{"compound": "perovskite (CaTiO3)_8 containing 2 Ca-site Na and 2 Ti-site Ta", "system": "one SQS supercell relaxed to zero stress, P1 symmetry, apc ≤ bpc ≤ cpc, monodomain, fixed-strain response at T = 0 K", "method": "r2SCAN+rVV10 with PBEsol's Born charges and ε∞", "remark": "this method missed its lab check; the perovskite cell's tilts and polarity may come from its cation order; the cell is polar, so this may be a frozen ferroelectric's response; its force constants are noisier than usual; r2SCAN+rVV10 overestimates undoped CaTiO3's permittivity", "polarization change ΔP along a under 1 MV/cm applied in the dielectrically softer sense [μC/cm²]": 11.98, "energy storage density (ESD) at 1 MV/cm in the softer of the ±a directions [J/cm³]": 4.88}
{"compound": "perovskite PbTiO3", "system": "(110) film at +2% biaxial strain, space group P1, pseudocubic axes a ≤ b, single domain at 0 K and fixed strain", "method": "DFT (PBEsol)", "remark": "the same calculation in r2SCAN+rVV10 missed its lab check; the cell is polar, so this may be a frozen ferroelectric's response; r2SCAN+rVV10 missed a lab check of how strain shifts anatase's soft mode", "induced out-of-plane polarisation at a field of 1 MV/cm, in the softer sense [μC/cm²]": 6.66, "ESD (1 MV/cm, field normal to film, softer sense) [J/cm³]": 3.39}